Calculations on the (110) surface of Pd5CuIn4 (space group P4/mmm) (4.5 Å film) with GGA-PBEsol yield a theoretical VBM–CBM gap of 0.0 eV.
With MACE-MPA-0 (machine-learned potential), we obtain for NiCo₄Ru₃Fe₂ (space group Pm) a K0 of 213 GPa.